compound, symmetry, theory, result
1T-TaS2, "P-3m1, No. 164", HSE06+D3(BJ), DOS near EF (about ±0.4 eV) 0.372 states/eV per atom; energy per atom referenced to the Fmm2 structure 20.12 meV/atom
CdZnZr4N, "P-1, No. 2", DFT (PBEsol), mean atomic volume 18.1 A^3/atom
Cs2SCl4Br2, "I4/mmm, No. 139", PET-OMat-S (machine-learned potential), lowest zone-center optical phonon frequency (negative if imaginary) 36.14 cm-1
Sn2AlNi9, "P4/mmm, No. 123", MACE-MPA-0 (machine-learned potential), mean atomic volume 12.4 A^3/atom